Calculated properties

With optB88-vdW//rev-vdW-DF2, we obtain for Pt(CH2CHCH2)* + H* → Pt* + CH3CHCH2* on the Si-terminated PtSi(011) surface (lattice parameters b < a < c) (remark: this method puts whole depositions too far uphill) a reaction energy (each species adsorbed separately) of 0.33 eV.

With ωB97M-V//PBE0-D3(BJ), we obtain for the gas-phase reaction Ru(Me-amd)2(CO)2 → Ru(Me-amd)2(CO) + CO (Me-amd: N,N'-dimethylacetamidinate) (remark: this method missed its lab check) a reaction enthalpy at 298 K of 163.2 kJ/mol.

Calculations on MoOI4_ads → MoI4_ads + O_ads on silicon-terminated tetragonal MoSi2(112) with rev-vdW-DF2 (remark: this method puts whole depositions too far uphill; the surface itself rearranges) yield a reaction energy (each species adsorbed separately) of -0.19 eV.

With optB88-vdW on rev-vdW-DF2 geometries, we obtain for an ordered monolayer of the thiol C11H24OS (R-SH → RS* + H*, R = 11-hydroxyundecyl, H* on a surface anion) on pristine m-WO3(001) (molecules packed at 3.69 per nm², 2 to a cell) (remark: this kind of calculation missed its lab check; such changes were mostly too negative; protons moved, so the layer isn't quite the equation's product) a change in work function on coating (the step in the vacuum level, with no band bending) of -1.39 eV.

With TASK on r²SCAN geometries, we obtain for GaAs (F-43m) with Te on 1.56% of the As sites (3.4×10²⁰ cm⁻³) (periodic array of neutral dopants, at the undoped r2SCAN lattice, no spin-orbit coupling) (remark: the same calculation in HSE06 missed its lab check; the sampled k-points may miss some valleys) a rise of the absorption edge (undoped host with as many electrons in jellium) of 0.584 eV, an optical effective mass (undoped host with as many electrons in jellium) of 0.188 m_e and a unscreened plasma energy (undoped host with as many electrons in jellium) of 1.59 eV.

With PBEsol, we obtain for Pca2₁ Hf0.75Zr0.25O2 with an uncompensated oxygen-vacancy concentration of 3.12% of the O sublattice (zero stress, single Hf24Zr8O62 SQS, single domain, axis 1 ∥ long axis, axis 3 ∥ P (fluorite reference)) (remark: not checked against measurements) an elastic constant C44 of 88 GPa, an elastic constant C55 of 90 GPa and an elastic constant C66 of 129 GPa.

With HSE06 ΔSCF on r²SCAN+rVV10 geometries, we obtain for a Ti atom (in C9H21O6Ti; bonded to 3 O, and to 2 O of the surface) of the adsorbed product of the step O-Ti(OiPr)3* + O3 → O-Ti(OiPr)2(OCMe2-OOOH)* (earlier: Ti(OiPr)4 binds at O-H and loses OiPr as iPrOH) on hydroxylated (001) face of anatase-phase TiO2 bearing 4.7 terminal OH groups per square nanometer (surface coverage 0.78 nm⁻²) (remark: not checked against measurements; the real surface's full reconstruction is left out; the product may have lower forms; less sure for a transition metal in a compound) a core-level Ti 2p3/2 binding-energy shift (relative to Ti bonded to 4 O in gaseous Ti(OiPr)4) of 0.40 eV.

Calculations on the reaction HBr(g) → Br(surface) + 1/2 H2(g) on bare Al(111) following bromine adsorption, 14.5 × 10¹⁴ cm⁻² Br added (surface unit cell of 0.83 nm²) with RPBE//r²SCAN+rVV10 (remark: r2SCAN+rVV10 missed its lab check; a rebuilt layer, which a real surface needn't reach) yield a mean reaction energy (from zero up to this coverage) of -0.82 eV.

Calculations on an O atom (in C4H11O3Si; bonded to C and Si) of the adsorbed product of the step O-Si(OEt)3* + H2O → O-Si(OH)(OEt)2* + EtOH (earlier: Si(OEt)4 binds at O-H and loses OEt as EtOH) on a-SiO2 (4.1 OH/nm²) (surface coverage 0.69 nm⁻²) with r²SCAN on r²SCAN+rVV10 geometries (remark: one small patch, and a learned potential made the glass; the surface is metastable, as it has a lower form; the product may have lower forms) yield a Bader charge of O (ground state) of -1.39 e, a Bader charge of O (with the core hole, counting its charge) of -0.77 e and an adsorbate's gain of Bader electrons with the core hole (which overstates the charge transfer) of 0.09.

Calculations on the initial uptake of tricarbonyl(1,3-cyclohexadiene)ruthenium after the inhibitor bis(dimethylamino)dimethylsilane (100 Pa; a full layer wherever it stays) on bare TiN(100) versus amorphous SiO2 with 4.1 OH per nm² (precursor at 10 Pa) with transition-state theory on rev-vdW-DF2//r²SCAN+rVV10 (no better than guessing on published processes) (remark: this method missed its lab check on sticking probabilities; first steps on ideal surfaces, not a film's selectivity; one patch of a glass that a learned potential made; the limits are for a further step that takes 1 s or no time; the slab has a lower form; this approach missed its lab check on selectivity; uptake on SiO2 may be too high; uptake on TiN(100) is rough) yield a lower limit of log10 of the uptake rate on TiN(100) over that on SiO2 (150 °C) of 13.8, a lower limit of log10 of the uptake rate on TiN(100) over that on SiO2 (250 °C) of 10.9, a upper limit of log10 of the uptake rate on TiN(100) over that on SiO2 (150 °C) of 18.8 and a upper limit of log10 of the uptake rate on TiN(100) over that on SiO2 (250 °C) of 14.7.

With r²SCAN, we obtain for a peroxide defect (q = +2) formed by hole self-trapping in amorphous Ga-Zn oxide with Ga:Zn = 1:1 (charge +2, as a peroxide ion, with O bonded to Zn at 2.00 Å, Zn at 2.10 Å, Zn at 2.30 Å, and O bonded to Zn at 2.02 Å, Zn at 2.04 Å, Zn at 2.07 Å) (remark: a learned potential made the glass; the holes would rather be in the valence band) a O-O bond length of 1.508 Å, a highest harmonic wavenumber of the defect's atoms, with the host held of 833 cm-1 and a mean Bader charge of that O of -0.71 e.

Calculations on an O atom (bonded to 2 In and 1 Ga; 3.42 Å from the defect) at an O vacancy holding two H (charge 0; as two H on metals; the missing O was bonded to 1 In and 2 Ga; nearest metals Ga at 2.0 Å, Ga at 2.0 Å, In at 2.4 Å, Zn at 2.9 Å and Zn at 3.0 Å) in non-crystalline InGaZnO4 with LAK on r²SCAN geometries (remark: such values missed their lab check; a learned potential made the glass) yield a quadrupole coupling C_Q of ¹⁷O of 3.50 MHz.